Relaxed structures from a DFT study of H2 adsorbed on Mo(321) precovered with 2.7 CH2CHCH2 per nm²

They can include metastable forms and reference structures, such as a clean host or a free molecule. Learned potentials proposed many of the starting structures, and made any amorphous part.

A slab (C9H17Mo66), relaxed in rev-vdW-DF2 with the first 30 atoms held:
92
Lattice="9.9571 0 0 -1.9914 11.1768 0 0 0 25" pbc="T T F"
Mo 0 0 6
Mo 7.966 1.863 6
Mo 5.974 3.726 6
Mo 3.983 5.588 6
Mo 1.991 7.451 6
Mo 0 9.314 6
Mo 2.987 0.532 6.841
Mo 0.996 2.395 6.841
Mo 8.961 4.258 6.841
Mo 6.97 6.121 6.841
Mo 4.978 7.983 6.841
Mo 2.987 9.846 6.841
Mo 5.974 1.065 7.683
Mo 3.983 2.927 7.683
Mo 1.991 4.79 7.683
Mo 0 6.653 7.683
Mo 7.966 8.516 7.683
Mo 5.974 10.379 7.683
Mo 8.961 1.597 8.525
Mo 6.97 3.46 8.525
Mo 4.978 5.322 8.525
Mo 2.987 7.185 8.525
Mo 0.996 9.048 8.525
Mo -0.996 10.911 8.525
Mo 3.983 0.266 9.366
Mo 1.991 2.129 9.366
Mo 0 3.992 9.366
Mo 7.966 5.854 9.366
Mo 5.974 7.717 9.366
Mo 3.983 9.58 9.366
Mo 6.987 0.808 10.219
Mo 4.999 2.667 10.225
Mo 2.998 4.522 10.224
Mo 1.011 6.389 10.215
Mo -0.977 8.259 10.214
Mo 6.991 10.129 10.224
Mo 8.005 3.172 11.046
Mo 2.025 8.769 11.033
Mo 0.033 1.334 11.061
Mo 6.012 5.041 11.053
Mo 4.015 6.896 11.061
Mo 0.032 10.629 11.068
Mo 4.977 0.014 11.883
Mo 2.99 1.866 11.898
Mo 1.011 3.737 11.921
Mo -0.996 5.593 11.857
Mo 6.964 7.469 11.871
Mo 4.985 9.317 11.877
Mo 1.986 6.097 12.747
Mo 7.989 0.514 12.757
Mo 5.989 2.386 12.764
Mo 4.005 4.223 12.787
Mo -0.013 7.96 12.752
Mo 7.963 9.842 12.761
Mo 1.041 1.079 13.515
Mo 8.974 2.98 13.524
Mo 7.003 4.837 13.463
Mo 5.001 6.633 13.461
Mo 3.015 8.524 13.484
Mo 1.024 10.352 13.452
Mo 3.9 1.578 14.343
Mo 7.968 7.166 14.262
Mo 5.878 9.039 14.315
Mo 4.001 10.986 14.274
Mo 2.007 3.562 14.373
Mo 0.067 5.375 14.388
H 8.793 2.058 15.205
C 2.261 0.155 15.448
H 8.468 2.833 15.374
H 1.153 0.431 15.542
C 4.257 7.686 15.473
H 3.155 7.992 15.532
H 0.354 10.235 15.648
H 4.333 6.606 15.732
H 1.307 7.288 16.041
C 0.679 6.414 16.22
C -0.758 6.6 16.225
C 4.824 9.978 16.205
C 3.129 0.975 16.293
C 2.842 2.397 16.262
H 1.73 2.576 16.296
C 1.275 5.102 16.344
H -1.057 7.672 16.324
C 5.105 8.554 16.295
H 3.71 10.192 16.267
H 2.369 5.107 16.457
H 8.597 5.945 16.871
H 5.382 10.643 16.875
H 3.373 3.032 16.98
H 0.776 4.401 17.026
H 3.763 0.518 17.057
H 5.749 8.13 17.07

A slab (C9H17Mo66), relaxed in rev-vdW-DF2 with the first 30 atoms held:
92
Lattice="9.9571 0 0 -1.9914 11.1768 0 0 0 25" pbc="T T F"
Mo 0 0 6
Mo 7.966 1.863 6
Mo 5.974 3.726 6
Mo 3.983 5.588 6
Mo 1.991 7.451 6
Mo 0 9.314 6
Mo 2.987 0.532 6.841
Mo 0.996 2.395 6.841
Mo 8.961 4.258 6.841
Mo 6.97 6.121 6.841
Mo 4.978 7.983 6.841
Mo 2.987 9.846 6.841
Mo 5.974 1.065 7.683
Mo 3.983 2.927 7.683
Mo 1.991 4.79 7.683
Mo 0 6.653 7.683
Mo 7.966 8.516 7.683
Mo 5.974 10.379 7.683
Mo 8.961 1.597 8.525
Mo 6.97 3.46 8.525
Mo 4.978 5.322 8.525
Mo 2.987 7.185 8.525
Mo 0.996 9.048 8.525
Mo -0.996 10.911 8.525
Mo 3.983 0.266 9.366
Mo 1.991 2.129 9.366
Mo 0 3.992 9.366
Mo 7.966 5.854 9.366
Mo 5.974 7.717 9.366
Mo 3.983 9.58 9.366
Mo 6.987 0.8 10.216
Mo 5.003 2.673 10.218
Mo 3.001 4.519 10.225
Mo 1.013 6.395 10.222
Mo -0.975 8.256 10.21
Mo 6.989 10.119 10.224
Mo 0.037 1.332 11.05
Mo 8.006 3.171 11.04
Mo 6.01 5.05 11.05
Mo 4.011 6.902 11.069
Mo 2.01 8.784 11.078
Mo 0.042 10.617 11.079
Mo 3.014 1.841 11.902
Mo 1.02 3.735 11.917
Mo -0.99 5.592 11.853
Mo 6.973 7.459 11.877
Mo 4.991 9.305 11.874
Mo 3.014 11.175 11.859
Mo 6.015 2.394 12.721
Mo 7.956 9.817 12.732
Mo 7.991 0.507 12.751
Mo 3.991 4.235 12.789
Mo 1.987 6.089 12.77
Mo -0.015 7.948 12.772
Mo 1.004 1.086 13.464
Mo 8.955 2.966 13.513
Mo 6.997 4.829 13.455
Mo 4.99 6.633 13.469
Mo 3.006 8.553 13.504
Mo 0.973 10.437 13.632
Mo 3.969 1.584 14.241
Mo 7.997 7.136 14.27
Mo 5.887 9.011 14.31
Mo 4.032 10.974 14.251
Mo 2 3.467 14.361
Mo 0.078 5.331 14.382
H 8.58 2.03 15.153
H 0.677 0.376 15.443
H 8.48 2.856 15.371
C -0.374 10.917 15.395
C 4.243 7.687 15.482
H 3.144 8.01 15.544
H 4.3 6.606 15.742
H -0.646 9.916 15.75
C 2.79 0.385 15.972
C 2.802 1.858 16.107
H 1.763 2.257 16.246
H 1.378 7.057 16.178
C 4.874 9.971 16.202
C 1.223 4.859 16.342
C 0.695 6.212 16.282
C -0.73 6.474 16.257
C 5.114 8.54 16.296
H 3.772 10.226 16.281
H -0.985 7.549 16.398
H 2.316 4.814 16.498
H 1.422 10.978 16.655
H 8.573 5.815 16.845
H 3.461 2.241 16.901
H 5.465 10.621 16.859
H 0.676 4.149 16.977
H 5.757 8.102 17.063

A slab (C9H17Mo66), relaxed in rev-vdW-DF2 with the first 30 atoms held:
92
Lattice="9.9571 0 0 -1.9914 11.1768 0 0 0 25" pbc="T T F"
Mo 0 0 6
Mo 7.966 1.863 6
Mo 5.974 3.726 6
Mo 3.983 5.588 6
Mo 1.991 7.451 6
Mo 0 9.314 6
Mo 2.987 0.532 6.841
Mo 0.996 2.395 6.841
Mo 8.961 4.258 6.841
Mo 6.97 6.121 6.841
Mo 4.978 7.983 6.841
Mo 2.987 9.846 6.841
Mo 5.974 1.065 7.683
Mo 3.983 2.927 7.683
Mo 1.991 4.79 7.683
Mo 0 6.653 7.683
Mo 7.966 8.516 7.683
Mo 5.974 10.379 7.683
Mo 8.961 1.597 8.525
Mo 6.97 3.46 8.525
Mo 4.978 5.322 8.525
Mo 2.987 7.185 8.525
Mo 0.996 9.048 8.525
Mo -0.996 10.911 8.525
Mo 3.983 0.266 9.366
Mo 1.991 2.129 9.366
Mo 0 3.992 9.366
Mo 7.966 5.854 9.366
Mo 5.974 7.717 9.366
Mo 3.983 9.58 9.366
Mo 6.987 0.813 10.214
Mo 5.001 2.667 10.225
Mo 2.994 4.543 10.237
Mo 1.021 6.382 10.218
Mo -0.982 8.248 10.221
Mo 6.987 10.122 10.209
Mo 0.035 1.318 11.039
Mo 6.005 5.049 11.047
Mo 2.021 8.749 11.026
Mo 8.008 3.183 11.074
Mo 4.017 6.901 11.079
Mo 0.037 10.625 11.057
Mo 4.998 9.307 11.845
Mo 2.995 1.858 11.882
Mo 0.999 3.738 11.917
Mo -0.97 5.595 11.9
Mo 6.981 7.451 11.873
Mo 3.006 11.171 11.904
Mo 7.974 0.532 12.748
Mo 5.995 2.374 12.764
Mo 4.047 4.19 12.753
Mo 0.016 7.962 12.759
Mo 7.952 9.825 12.751
Mo 2.018 6.121 12.912
Mo 1.01 1.048 13.5
Mo 9.006 2.911 13.481
Mo 6.985 4.817 13.494
Mo 5.003 6.673 13.502
Mo 3.018 8.588 13.512
Mo 0.983 10.358 13.452
Mo 3.946 10.932 14.247
Mo 3.892 1.563 14.326
Mo 2.066 3.514 14.296
Mo 7.948 7.276 14.314
Mo 6.032 9.061 14.271
Mo -0.164 5.33 14.399
C 3.071 6.855 15.054
C 2.057 5.729 15.174
C 8.16 3.959 15.448
H 4.101 6.47 15.371
C 2.198 0.166 15.458
H 1.094 0.465 15.54
H 7.034 4.185 15.492
H 8.275 2.865 15.656
H 2.634 4.871 15.662
C 2.764 8.167 15.67
H 0.263 10.257 15.695
H 5.71 10.082 15.845
H 1.29 6.029 15.93
H 1.742 8.265 16.059
H 6.314 9.444 16.101
C 2.827 2.426 16.246
C 3.074 0.996 16.286
H 1.719 2.668 16.282
C 8.95 4.814 16.332
C 8.645 6.236 16.257
H 7.527 6.44 16.267
H 3.522 8.532 16.373
H 3.711 0.54 17.049
H 3.391 3.039 16.959
H -0.801 6.895 16.971
H -0.395 4.384 17.131

A slab (C9H17Mo66), relaxed in rev-vdW-DF2 with the first 30 atoms held:
92
Lattice="9.9571 0 0 -1.9914 11.1768 0 0 0 25" pbc="T T F"
Mo 0 0 6
Mo 7.966 1.863 6
Mo 5.974 3.726 6
Mo 3.983 5.588 6
Mo 1.991 7.451 6
Mo 0 9.314 6
Mo 2.987 0.532 6.841
Mo 0.996 2.395 6.841
Mo 8.961 4.258 6.841
Mo 6.97 6.121 6.841
Mo 4.978 7.983 6.841
Mo 2.987 9.846 6.841
Mo 5.974 1.065 7.683
Mo 3.983 2.927 7.683
Mo 1.991 4.79 7.683
Mo 0 6.653 7.683
Mo 7.966 8.516 7.683
Mo 5.974 10.379 7.683
Mo 8.961 1.597 8.525
Mo 6.97 3.46 8.525
Mo 4.978 5.322 8.525
Mo 2.987 7.185 8.525
Mo 0.996 9.048 8.525
Mo -0.996 10.911 8.525
Mo 3.983 0.266 9.366
Mo 1.991 2.129 9.366
Mo 0 3.992 9.366
Mo 7.966 5.854 9.366
Mo 5.974 7.717 9.366
Mo 3.983 9.58 9.366
Mo 6.989 0.803 10.226
Mo 4.983 2.678 10.237
Mo 3.011 4.522 10.216
Mo 1.013 6.389 10.219
Mo -0.975 8.26 10.21
Mo 6.987 10.121 10.21
Mo 7.992 3.182 11.04
Mo 4.02 6.888 11.031
Mo 0.039 10.636 11.034
Mo 0.04 1.313 11.075
Mo 6.006 5.033 11.076
Mo 2.027 8.767 11.053
Mo 4.99 0.004 11.888
Mo 2.989 1.88 11.916
Mo 1.013 3.734 11.894
Mo -0.994 5.583 11.871
Mo 7.011 7.443 11.889
Mo 4.988 9.303 11.87
Mo 2.006 6.108 12.748
Mo 0.01 7.972 12.738
Mo 7.985 0.5 12.753
Mo 6.031 2.318 12.754
Mo 7.981 9.842 12.769
Mo 3.994 4.259 12.909
Mo 3.007 8.512 13.449
Mo 1.048 1.059 13.479
Mo 8.962 2.944 13.487
Mo 6.969 4.784 13.496
Mo 5.009 6.731 13.517
Mo 1.014 10.369 13.489
Mo 4.042 1.663 14.295
Mo -0.074 5.448 14.29
Mo 8.032 7.204 14.258
Mo 6.059 9.04 14.294
Mo 1.798 3.485 14.393
Mo 3.873 10.869 14.354
C 5.033 4.996 15.063
C 4.019 3.873 15.166
C 0.174 2.101 15.441
H 6.063 4.614 15.378
H 8.999 2.309 15.478
C 2.193 9.481 15.46
H 1.081 9.762 15.505
H 0.304 1.01 15.654
H 4.588 3.015 15.665
C 4.712 6.308 15.665
H 2.257 8.399 15.706
H 5.651 10.168 15.726
H 3.238 4.173 15.91
H 3.687 6.405 16.042
H 6.336 9.601 16.056
C 4.753 0.577 16.245
H 3.639 0.811 16.24
C 0.638 4.391 16.236
H -0.481 4.593 16.232
C 0.946 2.972 16.325
C 3.022 10.333 16.31
H 5.463 6.701 16.362
H 5.288 1.204 16.967
H 1.138 5.055 16.953
H 1.561 2.555 17.128
H 3.651 9.891 17.088

A slab (C9H17Mo66), relaxed in rev-vdW-DF2 with the first 30 atoms held:
92
Lattice="9.9571 0 0 -1.9914 11.1768 0 0 0 25" pbc="T T F"
Mo 0 0 6
Mo 7.966 1.863 6
Mo 5.974 3.726 6
Mo 3.983 5.588 6
Mo 1.991 7.451 6
Mo 0 9.314 6
Mo 2.987 0.532 6.841
Mo 0.996 2.395 6.841
Mo 8.961 4.258 6.841
Mo 6.97 6.121 6.841
Mo 4.978 7.983 6.841
Mo 2.987 9.846 6.841
Mo 5.974 1.065 7.683
Mo 3.983 2.927 7.683
Mo 1.991 4.79 7.683
Mo 0 6.653 7.683
Mo 7.966 8.516 7.683
Mo 5.974 10.379 7.683
Mo 8.961 1.597 8.525
Mo 6.97 3.46 8.525
Mo 4.978 5.322 8.525
Mo 2.987 7.185 8.525
Mo 0.996 9.048 8.525
Mo -0.996 10.911 8.525
Mo 3.983 0.266 9.366
Mo 1.991 2.129 9.366
Mo 0 3.992 9.366
Mo 7.966 5.854 9.366
Mo 5.974 7.717 9.366
Mo 3.983 9.58 9.366
Mo 6.989 0.803 10.217
Mo 4.999 2.667 10.22
Mo 3.005 4.529 10.216
Mo 1.016 6.393 10.22
Mo -0.977 8.254 10.217
Mo 6.991 10.118 10.221
Mo 0.032 1.321 11.042
Mo 6.007 5.046 11.041
Mo 2.023 8.772 11.041
Mo 8.002 3.171 11.073
Mo 4.018 6.897 11.072
Mo 0.036 10.623 11.073
Mo 4.977 0.007 11.893
Mo 2.992 1.866 11.884
Mo 0.994 3.732 11.893
Mo -0.991 5.591 11.885
Mo 6.968 7.457 11.892
Mo 4.983 9.317 11.885
Mo 8 0.511 12.762
Mo 5.987 2.383 12.753
Mo 4.017 4.237 12.76
Mo 2.003 6.108 12.753
Mo 0.034 7.962 12.761
Mo 7.978 9.833 12.756
Mo 1.026 1.077 13.504
Mo 8.986 2.92 13.478
Mo 6.998 4.802 13.504
Mo 5.001 6.645 13.476
Mo 3.014 8.527 13.503
Mo 1.021 10.371 13.476
Mo 3.896 1.589 14.334
Mo 1.993 3.546 14.286
Mo -0.089 5.312 14.335
Mo 7.965 7.27 14.285
Mo 5.884 9.036 14.334
Mo 3.984 10.996 14.286
C 2.241 0.251 15.483
H 1.129 0.526 15.544
C 8.206 3.971 15.487
H 7.094 4.247 15.546
C 4.219 7.696 15.485
H 3.107 7.972 15.543
H 8.29 2.892 15.748
H 4.302 6.616 15.743
H 0.335 10.349 15.742
C 2.812 2.547 16.208
C 8.78 6.269 16.209
C 4.797 9.991 16.208
C 3.082 1.123 16.307
H 1.696 2.769 16.256
C 9.048 4.845 16.308
H 7.664 6.493 16.254
C 5.063 8.567 16.306
H 3.682 10.217 16.254
H 3.365 3.211 16.884
H -0.625 6.933 16.886
H 5.351 10.653 16.885
H 7.974 9.658 16.972
H 3.721 0.702 17.089
H -0.269 4.426 17.088
H 5.703 8.146 17.086
H 8.109 9.788 17.704

A slab (C9H17Mo66), relaxed in rev-vdW-DF2 with the first 30 atoms held:
92
Lattice="9.9571 0 0 -1.9914 11.1768 0 0 0 27.5" pbc="T T F"
Mo 0 0 6
Mo 7.966 1.863 6
Mo 5.974 3.726 6
Mo 3.983 5.588 6
Mo 1.991 7.451 6
Mo 0 9.314 6
Mo 2.987 0.532 6.841
Mo 0.996 2.395 6.841
Mo 8.961 4.258 6.841
Mo 6.97 6.121 6.841
Mo 4.978 7.983 6.841
Mo 2.987 9.846 6.841
Mo 5.974 1.065 7.683
Mo 3.983 2.927 7.683
Mo 1.991 4.79 7.683
Mo 0 6.653 7.683
Mo 7.966 8.516 7.683
Mo 5.974 10.379 7.683
Mo 8.961 1.597 8.525
Mo 6.97 3.46 8.525
Mo 4.978 5.322 8.525
Mo 2.987 7.185 8.525
Mo 0.996 9.048 8.525
Mo -0.996 10.911 8.525
Mo 3.983 0.266 9.366
Mo 1.991 2.129 9.366
Mo 0 3.992 9.366
Mo 7.966 5.854 9.366
Mo 5.974 7.717 9.366
Mo 3.983 9.58 9.366
Mo 6.989 0.804 10.217
Mo 4.999 2.668 10.221
Mo 3.006 4.53 10.217
Mo 1.016 6.394 10.222
Mo -0.977 8.255 10.218
Mo 6.991 10.119 10.222
Mo 0.033 1.32 11.042
Mo 6.008 5.046 11.042
Mo 2.024 8.771 11.042
Mo 8.003 3.171 11.074
Mo 4.019 6.897 11.073
Mo 0.037 10.622 11.074
Mo 4.976 0.007 11.892
Mo 2.994 1.866 11.884
Mo 0.993 3.732 11.892
Mo -0.989 5.591 11.886
Mo 6.967 7.458 11.893
Mo 4.985 9.318 11.885
Mo 8.002 0.51 12.764
Mo 5.985 2.382 12.757
Mo 4.019 4.236 12.763
Mo 2.001 6.109 12.759
Mo 0.035 7.961 12.765
Mo 7.976 9.833 12.759
Mo 1.028 1.077 13.503
Mo 8.984 2.921 13.478
Mo 7 4.803 13.502
Mo 5 6.646 13.477
Mo 3.018 8.529 13.502
Mo 1.02 10.372 13.477
Mo 3.895 1.589 14.333
Mo 1.995 3.545 14.286
Mo -0.089 5.311 14.336
Mo 7.966 7.27 14.287
Mo 5.883 9.039 14.335
Mo 3.986 10.997 14.287
C 2.241 0.249 15.491
C 8.206 3.974 15.488
H 7.095 4.25 15.545
C 4.219 7.699 15.486
H 3.108 7.975 15.541
H 1.13 0.521 15.551
H 8.288 2.894 15.747
H 4.304 6.62 15.744
H 0.339 10.346 15.748
C 2.817 2.547 16.21
C 8.787 6.271 16.21
C 4.802 9.993 16.211
C 3.085 1.123 16.31
H 1.702 2.775 16.259
C 9.048 4.847 16.311
H 7.672 6.501 16.255
C 5.063 8.568 16.31
H 3.687 10.225 16.256
H 3.376 3.212 16.88
H -0.617 6.932 16.887
H 5.359 10.651 16.888
H 3.724 0.702 17.09
H -0.271 4.425 17.092
H 5.701 8.148 17.09
H 8.031 9.202 18.323
H 7.513 8.947 18.803

A slab (C9H17Mo66), relaxed in rev-vdW-DF2 with the first 30 atoms held:
92
Lattice="9.9571 0 0 -1.9914 11.1768 0 0 0 27.5" pbc="T T F"
Mo 0 0 6
Mo 7.966 1.863 6
Mo 5.974 3.726 6
Mo 3.983 5.588 6
Mo 1.991 7.451 6
Mo 0 9.314 6
Mo 2.987 0.532 6.841
Mo 0.996 2.395 6.841
Mo 8.961 4.258 6.841
Mo 6.97 6.121 6.841
Mo 4.978 7.983 6.841
Mo 2.987 9.846 6.841
Mo 5.974 1.065 7.683
Mo 3.983 2.927 7.683
Mo 1.991 4.79 7.683
Mo 0 6.653 7.683
Mo 7.966 8.516 7.683
Mo 5.974 10.379 7.683
Mo 8.961 1.597 8.525
Mo 6.97 3.46 8.525
Mo 4.978 5.322 8.525
Mo 2.987 7.185 8.525
Mo 0.996 9.048 8.525
Mo -0.996 10.911 8.525
Mo 3.983 0.266 9.366
Mo 1.991 2.129 9.366
Mo 0 3.992 9.366
Mo 7.966 5.854 9.366
Mo 5.974 7.717 9.366
Mo 3.983 9.58 9.366
Mo 6.989 0.803 10.217
Mo 4.999 2.668 10.222
Mo 3.006 4.529 10.218
Mo 1.016 6.393 10.221
Mo -0.977 8.255 10.218
Mo 6.991 10.119 10.221
Mo 0.033 1.321 11.042
Mo 6.007 5.047 11.042
Mo 2.024 8.772 11.042
Mo 8.001 3.172 11.074
Mo 4.019 6.898 11.074
Mo 0.036 10.623 11.074
Mo 4.977 0.007 11.894
Mo 2.993 1.867 11.885
Mo 0.994 3.733 11.894
Mo -0.99 5.592 11.884
Mo 6.968 7.458 11.893
Mo 4.984 9.318 11.884
Mo 8 0.511 12.762
Mo 5.986 2.383 12.755
Mo 4.017 4.237 12.762
Mo 2.003 6.109 12.755
Mo 0.034 7.962 12.762
Mo 7.977 9.834 12.755
Mo 1.025 1.078 13.503
Mo 8.984 2.92 13.477
Mo 6.999 4.803 13.503
Mo 5.002 6.646 13.477
Mo 3.016 8.529 13.503
Mo 1.018 10.371 13.477
Mo 3.893 1.588 14.336
Mo 1.993 3.546 14.287
Mo -0.089 5.313 14.336
Mo 7.967 7.272 14.286
Mo 5.885 9.039 14.336
Mo 3.983 10.997 14.287
C 2.234 0.249 15.484
H 1.122 0.526 15.543
C 8.209 3.974 15.486
H 7.097 4.25 15.544
C 4.227 7.7 15.485
H 3.115 7.975 15.544
H 8.293 2.895 15.743
H 4.312 6.62 15.742
H 0.327 10.345 15.74
C 2.812 2.544 16.212
C 8.784 6.271 16.21
C 4.801 9.996 16.21
C 3.077 1.119 16.309
H 1.697 2.77 16.26
C 9.052 4.846 16.309
H 7.668 6.495 16.256
C 5.069 8.572 16.309
H 3.685 10.22 16.257
H 3.369 3.207 16.885
H -0.619 6.935 16.884
H 5.355 10.66 16.885
H 3.714 0.696 17.089
H -0.267 4.426 17.091
H 5.707 8.151 17.091
H 4.098 1.995 19.456
H 4.734 1.737 19.76
